monoclinic TlGaSSe (C2/m, No. 12) (-3% [100] uniaxial strain) was studied in LDA, where its calculated electronic band gap equals 0.19 eV.
Al4PAs3 (Pmm2) (-1.5% uniaxial strain along [001]) was studied in HSE, where its calculated electronic band gap equals 1.99 eV.
Within PBEsol+D3(BJ), tetragonal NaLiHgSiSe₄ (I-4, No. 82) is found to have a calculated electronic band gap of 0.98 eV.
Ag2PbO2 (C2/c) was studied in DD-PBE0, where its calculated electronic band gap equals 2.23 eV.
TiF4 (Fdd2) was studied in AM05, where its calculated electronic band gap equals 4.62 eV.
As measured, NbAl3 (phase not stated) has a band gap of 0 eV (metallic, no gap). tetragonal niobium trialuminide (NbAl₃) (P4/mmm, No. 123) was studied in r²SCAN, where its calculated electronic band gap equals 0.00 eV.
Within r2SCAN+D4, orthorhombic Sr₂ZnBiAs (Cmc2₁, No. 36) is found to have a calculated electronic band gap of 0.37 eV.
orthorhombic GeSi₇ (Cmm2, No. 35) was studied in SCAN+rVV10, where its calculated electronic band gap equals 0.40 eV.
monoclinic GaAl₃PAs₃ (Cm, No. 8) (-1.5% biaxial (010) strain at constant perpendicular cell length) was studied in HSE, where its calculated electronic band gap equals 2.00 eV.
Within GGA-PBEsol, hexagonal RbAlPH (P6₃mc, No. 186) is found to have a calculated electronic band gap of 2.09 eV.
Within PBEsol+DMFT, orthorhombic HfTiNiSi₃ (Amm2, No. 38) is found to have a calculated electronic band gap of 0.00 eV.
Within LDA, rhombohedral Ta₂TiNb₃ (R-3m, No. 166) is found to have a calculated electronic band gap of 0.00 eV.